First-principles data

| crystal | system | method | remark | result |
|---|---|---|---|---|
| reaction Ru(acac)(CO)2* → Ru(acac)(CO)* + CO* on Al/Ru-terminated RuAl(110) | acac: acetylacetonate | r²SCAN+rVV10//rev-vdW-DF2 | this method puts whole depositions too far uphill; the slab's lower magnetic state isn't used | energy change of the surface reaction, each species adsorbed on its own -0.49 eV |
| reaction Hf(N(CH3)2)4(NH2)* → Hf(N(CH3)2)4(NH)* + H* on Hf/N-terminated HfN(100) | - | optB88-vdW//rev-vdW-DF2 | this method puts whole depositions too far uphill | energy change of the surface reaction, each species adsorbed on its own -0.69 eV |
| Al(C2H5)3* + CuCl* → Al(C2H5)3Cl* + Cu* step on the (001) facet of the η2 phase of CuAl with Al/Cu termination, Miller indices referred to axes b < c < a | - | optB88-vdW//rev-vdW-DF2 | this method puts whole depositions too far uphill | energy change of the surface reaction, each species adsorbed on its own 0.26 eV |
| the reaction COH* → OH* + C* on Al-terminated NiAl(100) | - | rev-vdW-DF2 | not checked against measurements | energy change of the surface reaction, each species adsorbed on its own -2.58 eV |
| reaction C2H4* → CH2CH* + H* on Al-terminated D023-ZrAl3(110) | - | rev-vdW-DF2 | not checked against measurements | energy change of the surface reaction, each species adsorbed on its own 0.28 eV |
| COH(ads) → CO(ads) + H(ads) on tetragonal MoSi2(110) (Mo/Si termination) | - | RPBE//rev-vdW-DF2 | not checked against measurements | energy change of the surface reaction, each species adsorbed on its own -0.86 eV |
| reaction Si2H6* + Cl* → SiH3SiH2* + HCl* on Si-terminated MnP-type RhSi(011) (axes b < a < c) precovered with 8.8 Cl per nm² | lateral cell area: 1.58 nm² | r²SCAN+rVV10//rev-vdW-DF2 | not checked against measurements; an adsorbed state may be short-lived | energy change of the surface reaction, each species adsorbed on its own -0.48 eV |
| α-cristobalite SiO2(101) with 4.9 Q3 silanols per nm² | etch step (*NH)3SiF + HF(g) + HF(g) → (*NH)2SiF2 + *NH2 + HF(g) (HF breaking the Si-N back bond, with a second HF as the proton's relay; NH in place of three of the site's O neighbours), A = 1.63 nm² per surface cell | RPBE//r²SCAN+rVV10 | not checked against measurements | reaction energy from the separated reactants to the separated products 0.12 eV; E_rxn at the best site found, isolated reactants to isolated products -0.31 eV; energy of the adsorbed product state with respect to the separated reactants -0.03 eV |
| reaction Si3H8* → SiH3SiH2SiH2* + H* on Si-terminated IrSi(011) (axes b < a < c) precovered with 4.4 PF3 per nm² | lateral cell area: 1.57 nm² | rev-vdW-DF2 | not checked against measurements | energy change of the surface reaction, each species adsorbed on its own -0.74 eV |
| Mo(110)-(2×1)-O surface (0.5 ML, threefold hollow sites) | reaction MoO2Cl2 → MoO2Cl* + Cl* (dissociative adsorption), lateral cell area of 1.12 nm² | r²SCAN+rVV10 | not checked against measurements | reaction energy relative to the separated reactants, product at the best site found -2.86 eV |
| elementary step HCOOH* → HCO* + OH* over Ir(111) at a (Cp) precoverage of 1.9 per nm² | lateral cell area: 1.61 nm² | optB88-vdW//rev-vdW-DF2 | not checked against measurements; the layer has a lower arrangement that the search missed | energy change of the surface reaction, each species adsorbed on its own -0.04 eV |
| reaction H2* + Cl* → HCl* + H* on Si-terminated PtSi(011) (axes b < a < c) precovered with 6.3 Cl per nm² | lateral cell area: 1.58 nm² | optB88-vdW//rev-vdW-DF2 | not checked against measurements; the layer rearranges into a higher form than its reference, and a lower one may exist; the surface itself rearranges | energy change of the surface reaction, each species adsorbed on its own 0.14 eV |
| the reaction SiCl3N(CH3)2* → N(CH3)2* + SiCl3* on Si-terminated ZrSi2(021) (axes c < a < b) | - | optB88-vdW//rev-vdW-DF2 | not checked against measurements | energy change of the surface reaction, each species adsorbed on its own -1.19 eV |
| ZnF2(110) with one added ZnF2 unit | ligand transfer F* + Al(CH3)3 → CH3* + AlF(CH3)2, which hands CH3 to the added Zn atom (originally bonded to 5 F), A = 1.65 nm² per surface cell | ωB97M-V//r²SCAN+rVV10 | not checked against measurements; a surface atom is also pulled from its site | reaction energy from the separated reactants to the separated products -0.81 eV; energy of the adsorbed product state with respect to the separated reactants -2.90 eV; E_des of the gaseous product 2.09 eV |
| reaction (Cp)* → cyclo[CCHCHCHCH]* + H* on Ni-terminated δ-Ni2Si(100) (axes b < a < c) precovered with 15.3 Si per nm² | lateral cell area: 1.05 nm² | r²SCAN+rVV10//rev-vdW-DF2 | not checked against measurements; the surface itself rearranges | energy change of the surface reaction, each species adsorbed on its own -0.11 eV |
| hydrogenated amorphous silicon carbonitride (SiCN:H) with 21% H (modelled as Si46N32C26H28) | reaction Si-N + H2 → Si-H + H-N of one molecule with one Si-N bond, at one 1.74 Å bond picked as typical, with the attacked Si bonded to 2 N and 2 C, and the leaving N to 3 Si at angles of 90° and 129° to the bond | r²SCAN+rVV10 | this method missed its lab check on reaction energies; the glass is a bond-switching model; other bonds change too; this glass's gap and easiest reactions may be those of defects; the attacked bond doesn't fully break | ΔE_r with respect to the isolated gas molecule and the empty glass host (exothermic if < 0) 1.60 eV |
| otherwise clean Ge(001)-2×1 | reaction GaCH3* → Ga* + CH3* (decomposition of an adsorbed fragment; the group's CH3 moves to a surface Ge atom that is two bonds from its site) bridging the two atoms of one dimer (Ge and Ge), 2.56 nm² cell | HSE06-D3(BJ)//r²SCAN+rVV10 | not checked against measurements; the initial surface has a lower form; the surface rearranged as it relaxed | energy of the products relative to the reactants -0.91 eV |
| decomposition of adsorbed COOH to adsorbed CO and adsorbed OH on the Rh(100) surface | - | r²SCAN+rVV10//rev-vdW-DF2 | not checked against measurements | energy change of the surface reaction, each species adsorbed on its own -0.63 eV |
| non-crystalline GeSe | reaction Ge-Ge + H2S → Ge-SH + H-Ge of one molecule with one Ge-Ge bond, mean value for 3 representative bonds | r²SCAN+rVV10 | this method missed its lab check on reaction energies; a learned potential made the glass; many such bonds gave no path; at some sites the attacked bond doesn't fully break; at some sites it includes a lasting rearrangement of the glass | ΔE_r with respect to the isolated gas molecule and the empty glass host (exothermic if < 0) 0.79 eV |
| a-Si2N2O (1.7 NH2 nm⁻², 3.4 OH nm⁻², 3.4 NH nm⁻²) | etch step (*NH)(*O)SiF2 + HF(g) + NH3(g) → (*NH)SiF3 + *OH + NH3(g) (HF breaking the Si-O back bond, with NH3 as the proton's relay; once the site has reacted with 1 HF), Si site (starting bonds F 1.58, F 1.60, O 1.62, N 1.68 Å) whose 1.62 Å bond is broken, cell area 1.18 nm² | RPBE//r²SCAN+rVV10 | not checked against measurements; its edge-sharing tetrahedra may be unusually reactive; one patch of a glass that a learned potential made; one site of one small amorphous model; the surface is metastable, as it has a lower form | reaction energy from separated reactants to separated products -0.27 eV; energy change on forming the adsorbed products from the separated reactants 0.12 eV |
| reaction Co(EtCp)2* → Co(EtCp)* + (EtCp)* on Co(0001) | - | optB88-vdW//rev-vdW-DF2 | this method puts whole depositions too far uphill | energy change of the surface reaction, each species adsorbed on its own -1.29 eV |
| reaction Si2H6* → 2 SiH3* on Ni/Si-terminated NiSi(111) precovered with 1.9 (EtCp) per nm² | lateral cell area: 1.54 nm² | optB88-vdW//rev-vdW-DF2 | not checked against measurements | energy change of the surface reaction, each species adsorbed on its own -1.37 eV |
| the reaction C2* → 2 C* on Si/Ti-terminated Ti5Si3(0001) | - | rev-vdW-DF2 | not checked against measurements; the program warned about an electronic state; an adsorbed atom has sunk below the surface | energy change of the surface reaction, each species adsorbed on its own -3.64 eV |
| clean TaC(100) slab | etch step CCl4(g) → CCl3 (on 2 Ta) + Cl (on 1 Ta), where the CCl3 is held only through its Cl, with no bond from its C to the surface (CCl4 breaking its C-Cl bond), A = 1.29 nm² per surface cell | rev-vdW-DF2//r²SCAN+rVV10 | not checked against measurements; a far lower form of the product probably exists | reaction energy ΔE_r from the isolated reactants to the product -2.42 eV |
| Si(100)-(2×1), with one H on each dimer atom | etch step H(g) → H (on the site's neighbour Si), with the surface's Si-Si parted (the first reaction of H• near the Sn-Si back bond of (*Si)2(*SiH)SnH; Sn in place of the reacting Si atom), 1.18 nm² cell | HSE06-D3(BJ)//r²SCAN+rVV10 | not checked against measurements | energy of the product state with respect to the non-interacting reactants -0.97 eV |
| surface reaction NiCl2* + B* ⟶ NiCl* + BCl* on the Ni(111) slab | - | RPBE//rev-vdW-DF2 | this method puts whole depositions too far uphill | energy change of the surface reaction, each species adsorbed on its own -0.71 eV |
| amorphous SiOCN with 11 at.% H (Si40O40N18C10H14 model) | reaction Si-C + CH3OH → Si-OCH3 + H-C of one molecule with one Si-C bond, mean value for 3 representative bonds | PBE0-D3(BJ) on r²SCAN+rVV10 geometries | the same calculation in r2SCAN+rVV10 missed its lab check on reaction energies; the glass is a bond-switching model | ΔE_r with respect to the isolated gas molecule and the empty glass host (exothermic if < 0) 0.81 eV |
| SiCl2F* dissociation to SiCl2* + F* on the CoSi2(110) surface exposing both Co and Si | - | rev-vdW-DF2 | not checked against measurements | energy change of the surface reaction, each species adsorbed on its own 0.29 eV |
| reaction NiCp2* → Ni(cyclo[CCHCHCHCH])(Cp)* + H* on Al-terminated Ni2Al3(10-11) | - | optB88-vdW//rev-vdW-DF2 | this method puts whole depositions too far uphill | energy change of the surface reaction, each species adsorbed on its own -2.47 eV |
| I loss from cyclic CH(SiI2)CHCHCHCH* to cyclic CH(SiI)CHCHCHCH* and adsorbed I on Si-terminated Mo5Si3(110) | - | r²SCAN+rVV10//rev-vdW-DF2 | not checked against measurements; a bond is so stretched that an adsorbate may be little more than its pieces | energy change of the surface reaction, each species adsorbed on its own -0.98 eV |
| non-crystalline Y2O3 | reaction Y-O + NH3 → Y-NH2 + H-O of one molecule with one Y-O bond, one reaction site selected for a low transition state, bond length 2.12 Å, 5 O on the attacked Y, 4 Y on the leaving O, angles to that bond at O of 96°, 98° and 160° | r²SCAN on r²SCAN+rVV10 geometries | the same calculation in r2SCAN+rVV10 missed its lab check on reaction energies; a learned potential made the glass; other bonds change too; the search is unsure in glasses with a metal; the attacked bond doesn't fully break | ΔE_r with respect to the isolated gas molecule and the empty glass host (exothermic if < 0) -0.19 eV |
| clean anatase TiO2(001) | etch step *TiCl + HCl(g) → *TiCl-Cl + H (on 1 O) (HCl splitting its H-Cl bond; once the site has reacted with 1 HCl), A = 1.28 nm² per surface cell | rev-vdW-DF2//r²SCAN+rVV10 | not checked against measurements; other bonds change too; the product isn't quite the equation's; the surface is metastable, as it has a lower form | reaction energy ΔE_r from the isolated reactants to the product -0.56 eV |